First-principles data

* BiAlBr6 (P-1): r²SCAN+rVV10 magnetic moment 0.00 Bohr magnetons per atom
* BCr2PS6 (R3): GGA-PBE magnetic moment 0.00 Bohr magnetons per atom
* CrHfS2 (Cmcm): r²SCAN magnetic moment 0.00 Bohr magnetons per atom
* AlFe2Sc4Si3 (Cm): r²SCAN magnetic moment 0.00 Bohr magnetons per atom
* Au2Cl4Pd (C2/m): r²SCAN+rVV10 magnetic moment 0.00 Bohr magnetons per atom
* AuBi2Li5 (I-42d): r²SCAN+rVV10 magnetic moment 0.00 Bohr magnetons per atom
* Ir2SiZr2 (C2/m): GGA-PBE magnetic moment 0.00 Bohr magnetons per atom
* Cu7K5P4 (P-3m1): r²SCAN magnetic moment 0.00 Bohr magnetons per atom
* NaNi2O4 (C2/m): r²SCAN (remark: the magnetic order is undecided) magnetic moment 0.00 Bohr magnetons per atom
* Pr2NiScO6 (P21/c): r²SCAN (remark: 4f moments left out; the magnetic order is undecided) magnetic moment 0.10 Bohr magnetons per atom
* AlCNb2 MAX phase (P63/mmc): r²SCAN magnetic moment 0.00 Bohr magnetons per atom
* GdN5YZr3 (R3m): r²SCAN (remark: the magnetic order is undecided) magnetic moment 0.70 Bohr magnetons per atom